First-principles data

pyrite-type OsTe2 by revPBE → unit-cell parameter a 6.496 Å [experiment: a = 6.37 Å (C2 (pyrite type))]
hexagonal Na3Sb, on the r2SCAN+rVV10 structure by DD-r2SCANH with spin-orbit coupling → theoretical minimum direct energy gap 1.33 eV [experiment: band gap = 1.1 eV (α)]